Compound & Symmetry & System & Theory & Remark & Result \\
\hline
C4S6 & P21/c & -3% biaxial strain in the (010) plane, other dimensions held & TASK & doubtful & mean electron mass 1.70 m_e \\
Pt$_{2}$TiSe$_{5}$Te & Cm, monoclinic & - & r²SCANh & - & calculated smallest direct gap 0.774 eV \\
magnesium platinum gallium germanide (Mg$_{3}$PtGa$_{3}$Ge$_{2}$) & P$\bar{6}$2m, hexagonal & - & DFT (LDA) & - & density of states within about 0.2 eV of the Fermi level 0.176 states/eV per atom \\
intermetallic RuPd$_{3}$Co$_{2}$ & P3m1, trigonal & - & DFT-r2SCAN & - & reflectance at 589 nm 73.45 %; refractive index at 589 nm 2.236; extinction coefficient at 589 nm 4.818; refractive index at 193 nm 0.962; extinction coefficient at 193 nm 1.826 \\